Calculated properties

r2SCAN molecular dynamics gives the recoil ejection of Mo from the surface of S/Mo(100) at a coverage of 10.1 atoms/nm² (one trajectory following a 11.1 eV push of Mo directly away from the surface along its normal, 9 Mo-Mo and 4 Mo-S bonds holding it, 1.56 Å beneath the uppermost atom, 0.79 nm² cell at 0 K) a m(Mo) within the atomic spheres at t = 107.43 fs of 4.22 μB, a m(Mo) within the atomic spheres at t = 132.28 fs of 4.37 μB, a m(Mo) within the atomic spheres at t = 157.76 fs of 4.47 μB, a m(Mo) within the atomic spheres at t = 187.49 fs of 4.48 μB and a m(Mo) within the atomic spheres at t = 221.46 fs of 4.53 μB.